indium gallium oxide (amorphous, 3 In per 1 Ga), O atom (bonded to 3 In and 1 Ga; 2.59 Å from the defect) at interstitial H (charge +1; as a hydroxyl; nearest metals Ga at 2.4 Å, In at 2.6 Å, In at 2.7 Å, In at 2.8 Å and In at 3.1 Å) by HSE06 on r2SCAN geometries (remark: such values missed their lab check; a learned potential made the glass) -> quadrupole coupling C_Q of ¹⁷O 2.40 MHz
gallium zinc oxide (amorphous, 2 Ga per 1 Zn), O atom (bonded to 2 Ga and 1 Zn; 3.14 Å from the defect) at interstitial H (charge -1; as a hydroxyl; nearest metals Ga at 2.4 Å, Ga at 2.6 Å, Ga at 2.9 Å, Zn at 3.0 Å and Ga at 3.1 Å) by HSE06 on r2SCAN geometries (remark: such values missed their lab check; a learned potential made the glass; metals trap two of the electrons) -> quadrupole coupling C_Q of ¹⁷O -2.92 MHz
amorphous In-Ga-Zn-O (In:Ga:Zn = 1:2:1), O atom (bonded to 1 In, 1 Ga and 1 Zn at 1.81 to 2.11 Å) (the higher in coupling of 2 such), quenched structure 7, no defects by r²SCAN (remark: such values missed their lab check; a learned potential made the glass) -> quadrupole coupling C_Q of ¹⁷O 5.23 MHz, field-gradient asymmetry η 0.47
indium zinc oxide (amorphous, 1 In per 5 Zn), O atom (bonded to 1 In and 3 Zn; 3.32 Å from the defect) at an O vacancy holding two H (charge 0; as two H on metals; the missing O was bonded to 2 In and 2 Zn; nearest metals Zn at 2.1 Å, Zn at 2.1 Å, In at 2.2 Å, In at 2.8 Å and Zn at 3.2 Å) by LAK on r2SCAN geometries (remark: such values missed their lab check; a learned potential made the glass) -> quadrupole coupling C_Q of ¹⁷O 1.50 MHz
amorphous In-Ga-Zn-O (In:Ga:Zn = 3:2:1), O atom (bonded to 1 In and 2 Ga at 1.84 to 2.21 Å), quenched structure 6, no defects by HSE06 on r2SCAN geometries (remark: such values missed their lab check; a learned potential made the glass) -> quadrupole coupling C_Q of ¹⁷O -5.30 MHz
gallium zinc oxide (amorphous, 1 Ga per 1 Zn), O atom (of a hydroxyl; neighbours Ga at 1.93 Å (which has 5 O), Zn at 2.02 Å (5 O), Zn at 2.14 Å (4 O); H at 0.983 Å; 0.98 Å from the defect) at interstitial H (charge +1; as a hydroxyl; nearest metals Zn at 2.3 Å, Ga at 2.6 Å, Ga at 2.6 Å, Zn at 2.6 Å and Zn at 2.7 Å) by HSE06 on r2SCAN geometries (remark: such values missed their lab check; a learned potential made the glass) -> quadrupole coupling C_Q of ¹⁷O -5.51 MHz, field-gradient asymmetry η 0.47
indium gallium oxide (amorphous, 2 In per 1 Ga), O atom (bonded to 3 In and 1 Ga at 1.84 to 2.34 Å), quenched structure 5, no defects by HSE06 on r2SCAN geometries (remark: such values missed their lab check; a learned potential made the glass) -> quadrupole coupling C_Q of ¹⁷O 2.52 MHz
amorphous In-Ga-Zn-O (In:Ga:Zn = 1:3:2), O atom (bonded to 1 In and 3 Zn; 3.14 Å from the defect) at an O vacancy (charge 0; the missing O was bonded to 1 In, 2 Ga and 1 Zn; nearest metals In at 1.6 Å, Ga at 2.0 Å, Zn at 2.1 Å, Ga at 2.2 Å and Zn at 3.6 Å) by r²SCAN (remark: such values missed their lab check; a learned potential made the glass) -> quadrupole coupling C_Q of ¹⁷O -1.63 MHz, field-gradient asymmetry η 0.31
amorphous In-Ga-Zn oxide (In:Ga:Zn = 2:3:1), O atom (bonded to 2 In and 1 Ga at 1.81 to 2.18 Å), defect-free, quenched sample 4 by r²SCAN (remark: such values missed their lab check; a learned potential made the glass) -> quadrupole coupling C_Q of ¹⁷O 5.20 MHz, field-gradient asymmetry η 0.70
Ga2O3 in the amorphous phase, O atom (bonded to 3 Ga; to 4 Ga without the defect; 2.35 Å from the defect) at an O vacancy (charge 0; the missing O was bonded to 4 Ga; nearest metals Ga at 2.0 Å, Ga at 2.1 Å, Ga at 2.3 Å, Ga at 2.3 Å and Ga at 3.1 Å) by HSE06 on r2SCAN geometries (remark: such values missed their lab check; a learned potential made the glass) -> quadrupole coupling C_Q of ¹⁷O 4.65 MHz
indium gallium oxide (amorphous, 1 In per 5 Ga), O atom (bonded to 1 In and 2 Ga at 1.81 to 2.05 Å), quenched structure 4, no defects by r²SCAN (remark: such values missed their lab check; a learned potential made the glass) -> quadrupole coupling C_Q of ¹⁷O 6.06 MHz, field-gradient asymmetry η 0.64
amorphous In-Ga-Zn-O (In:Ga:Zn = 1:3:6), O atom (bonded to 4 Zn; 3.64 Å from the defect) at an O vacancy holding one H (charge +1; as H on metal; the missing O was bonded to 1 Ga and 3 Zn; nearest metals Zn at 1.6 Å, Ga at 2.3 Å, Zn at 2.5 Å, Ga at 3.0 Å and Zn at 3.2 Å) by LAK on r2SCAN geometries (remark: such values missed their lab check; a learned potential made the glass) -> quadrupole coupling C_Q of ¹⁷O 2.02 MHz
amorphous In-Ga-Zn-O (In:Ga:Zn = 2:1:3), O atom (bonded to 2 Ga and 1 Zn; 3.43 Å from the defect) at interstitial H (charge +1; as a hydroxyl; nearest metals Ga at 2.5 Å, In at 2.5 Å, Ga at 2.8 Å, Zn at 2.9 Å and In at 2.9 Å) by LAK on r2SCAN geometries (remark: such values missed their lab check; a learned potential made the glass; the sign means little, as η is near 1) -> quadrupole coupling C_Q of ¹⁷O -3.81 MHz
indium gallium oxide (amorphous, 1 In per 1 Ga), O atom (bonded to 1 In and 2 Ga; 3.90 Å from the defect) at an O vacancy holding one H (charge -1; as H on metal; the missing O was bonded to 2 In and 1 Ga; nearest metals Ga at 1.5 Å, In at 1.8 Å, In at 2.3 Å, Ga at 3.0 Å and Ga at 3.3 Å) by LAK on r2SCAN geometries (remark: such values missed their lab check; a learned potential made the glass; it may ionize in a larger cell; metals trap two of the electrons, and in HSE06 such forms are almost never as stable as charge +1) -> quadrupole coupling C_Q of ¹⁷O 5.47 MHz
gallium zinc oxide (amorphous, 1 Ga per 2 Zn), O atom (bonded to 4 Zn; 3.67 Å from the defect) at an O vacancy (charge +2; the missing O was bonded to 1 Ga and 2 Zn; nearest metals Zn at 2.4 Å, Ga at 2.4 Å, Zn at 3.0 Å, Zn at 3.2 Å and Zn at 3.5 Å) by LAK on r2SCAN geometries (remark: such values missed their lab check; a learned potential made the glass) -> quadrupole coupling C_Q of ¹⁷O -2.54 MHz
amorphous In-Ga-Zn-O (In:Ga:Zn = 10:1:1), O atom (bonded to 4 In at 2.16 to 2.58 Å), quenched structure 6, no defects by r²SCAN (remark: such values missed their lab check; a learned potential made the glass) -> quadrupole coupling C_Q of ¹⁷O 3.38 MHz, field-gradient asymmetry η 0.42
indium zinc oxide (amorphous, 5 In per 1 Zn), O atom (bonded to 3 In and 1 Zn at 1.92 to 2.44 Å), quenched structure 7, no defects by HSE06 on r2SCAN geometries (remark: such values missed their lab check; a learned potential made the glass) -> quadrupole coupling C_Q of ¹⁷O 2.97 MHz
indium zinc oxide (amorphous, 1 In per 2 Zn), O atom (bonded to 1 In and 2 Zn; to 2 In and 2 Zn without the defect; 3.00 Å from the defect) at an O vacancy holding one H (charge -1; as H on metal; the missing O was bonded to 4 Zn; nearest metals Zn at 1.7 Å, Zn at 1.7 Å, Zn at 1.9 Å, Zn at 2.3 Å and Zn at 3.2 Å) by LAK on r2SCAN geometries (remark: such values missed their lab check; a learned potential made the glass; it may ionize in a larger cell; metals trap two of the electrons, and in HSE06 such forms are almost never as stable as charge +1) -> quadrupole coupling C_Q of ¹⁷O -2.39 MHz
In2O3 in the amorphous phase, O atom (bonded to 4 In; 2.55 Å from the defect) at two interstitial H from a split H2 (charge 0; as one H on metal and a hydroxyl; the metals nearest to either H are In at 1.9 Å, In at 2.1 Å, In at 2.6 Å, In at 2.6 Å and In at 3.1 Å) by HSE06 on r2SCAN geometries (remark: such values missed their lab check; a learned potential made the glass; includes a lasting rearrangement of the glass; the sign means little, as η is near 1) -> quadrupole coupling C_Q of ¹⁷O 2.19 MHz
amorphous In-Zn oxide (In:Zn = 2:1), O atom (bonded to 4 In at 2.06 to 2.25 Å), defect-free, quenched sample 4 by r²SCAN (remark: such values missed their lab check; a learned potential made the glass; the sign means little, as η is near 1) -> quadrupole coupling C_Q of ¹⁷O 2.50 MHz, field-gradient asymmetry η 0.90
amorphous In-Ga-Zn-O (In:Ga:Zn = 5:1:3), O atom (bonded to 3 In and 1 Zn; to 3 In without the defect; 2.96 Å from the defect) at an O vacancy holding one H (charge -1; as H on metal; the missing O was bonded to 2 In and 2 Zn; nearest metals In at 1.7 Å, In at 2.0 Å, Zn at 2.3 Å, Zn at 2.9 Å and Ga at 3.6 Å) by HSE06 on r2SCAN geometries (remark: such values missed their lab check; a learned potential made the glass; it may ionize in a larger cell; metals trap two of the electrons, and in HSE06 such forms are almost never as stable as charge +1) -> quadrupole coupling C_Q of ¹⁷O 3.18 MHz
amorphous In-Ga-Zn-O (In:Ga:Zn = 1:1:2), O atom (bonded to 1 In, 1 Ga and 1 Zn; 2.61 Å from the defect) at an O vacancy (charge +2; the missing O was bonded to 2 In and 2 Zn; nearest metals Zn at 1.8 Å, In at 2.3 Å, In at 2.3 Å, Zn at 2.8 Å and Ga at 3.3 Å) by LAK on r2SCAN geometries (remark: such values missed their lab check; a learned potential made the glass) -> quadrupole coupling C_Q of ¹⁷O 4.09 MHz
amorphous In-Ga-Zn-O (In:Ga:Zn = 4:1:1), O atom (bonded to 1 In, 1 Ga and 1 Zn; to 2 In, 1 Ga and 1 Zn without the defect; 3.11 Å from the defect) at an O vacancy holding one H (charge +1; as H on metal; the missing O was bonded to 4 In; nearest metals In at 2.1 Å, In at 2.3 Å, In at 2.5 Å, In at 2.6 Å and Ga at 3.3 Å) by LAK on r2SCAN geometries (remark: such values missed their lab check; a learned potential made the glass) -> quadrupole coupling C_Q of ¹⁷O 4.26 MHz
amorphous In-Zn oxide (In:Zn = 1:1), O atom (bonded to 4 In at 2.13 to 2.32 Å), defect-free, quenched sample 7 by r²SCAN (remark: such values missed their lab check; a learned potential made the glass) -> quadrupole coupling C_Q of ¹⁷O -3.13 MHz, field-gradient asymmetry η 0.80
amorphous In-Ga-Zn oxide (In:Ga:Zn = 2:1:2), O atom (bonded to 1 In, 1 Ga and 1 Zn; to 2 In, 1 Ga and 1 Zn without the defect; 2.38 Å from the defect) at an O vacancy (charge +2; the missing O was bonded to 2 In and 1 Zn; nearest metals In at 2.3 Å, Zn at 2.6 Å, Zn at 2.8 Å, In at 2.9 Å and Zn at 3.2 Å) by LAK on r2SCAN geometries (remark: such values missed their lab check; a learned potential made the glass) -> quadrupole coupling C_Q of ¹⁷O 3.94 MHz
InGaZnO4 in the amorphous phase, O atom (bonded to 1 Ga and 2 Zn; 3.17 Å from the defect) at an O vacancy with one H 2.2 Å away (charge -1; as H on metal; the missing O was bonded to 1 In, 1 Ga and 1 Zn; the metals nearest to the vacant site are In at 1.6 Å, Ga at 1.7 Å, Zn at 2.5 Å, Zn at 2.7 Å and Ga at 3.7 Å) by r²SCAN (remark: such values missed their lab check; a learned potential made the glass; metals trap two of the electrons, and in HSE06 such forms are almost never as stable as charge +1) -> quadrupole coupling C_Q of ¹⁷O 4.19 MHz, field-gradient asymmetry η 0.81